{"compound": "Zr3Ti3WN7", "space_group": "Cm", "method": "WC", "mean density of states in a window of roughly ±0.4 eV centred on E_F [states/eV per atom]": 0.440}
{"compound": "FeSr₂O₃Cl", "space_group": "P4/nmm", "system": "ferromagnetically ordered", "method": "PBE", "remark": "doubtful", "mean density of states in a window of roughly ±0.4 eV centred on E_F [states/eV per atom]": 0.218, "spin polarization near the Fermi level [%]": -58.79}
{"compound": "PdMn", "space_group": "Pm3̄m", "method": "PBE", "mean density of states in a window of roughly ±0.4 eV centred on E_F [states/eV per atom]": 0.587, "maximum local spin moment [Bohr magnetons]": 3.598, "lab value": "PdMn (CuAuI type, P4/mmm): ordered moment 4.4 μB (for Mn, 298 K, neutron diffraction)"}
{"compound": "Sn₂Si₅C₂Ge₅", "space_group": "R3m", "method": "r2SCAN", "mean density of states in a window of roughly ±0.4 eV centred on E_F [states/eV per atom]": 0.093}
{"compound": "Mn5C2", "space_group": "C2/c", "system": "+3% biaxial strain in the (001) plane, other dimensions held", "method": "PBE", "mean density of states in a window of roughly ±0.4 eV centred on E_F [states/eV per atom]": 1.208}
{"compound": "Ga₃B₃N₅As", "space_group": "P3m1", "system": "+1.5% isotropic strain within the (0001) plane", "method": "LDA", "mean density of states in a window of roughly ±0.4 eV centred on E_F [states/eV per atom]": 0.114}
{"compound": "Pd2Ni6Ge7Si", "space_group": "Pm", "system": "+0.5% biaxial strain in the (001) plane", "method": "rSCAN", "mean density of states in a window of roughly ±0.4 eV centred on E_F [states/eV per atom]": 0.291}
{"compound": "Ru₆La₂SiGe₃", "space_group": "P6̄m2", "method": "PBE", "mean density of states in a window of roughly ±0.4 eV centred on E_F [states/eV per atom]": 0.884}